{"formula": "a Ga dangling bond (backed by two As and one O) with added S near the interface of Al2O3 on cation-terminated In0.5Ga0.5As(001)", "case": "0.4 Å into the In0.5Ga0.5As from interface 1, the upper cation-terminated (001) face of In0.5Ga0.5As against Al2O3", "xc": "HISS", "remark": "one site in one model; shallow levels aren't counted; a lower structure may be missing; the passivant also bonds to other atoms", "equilibrium charge state with E_F = E_VBM of In0.5Ga0.5As [e]": 1, "stable defect charge state at E_F = E_C of In0.5Ga0.5As [e]": -1}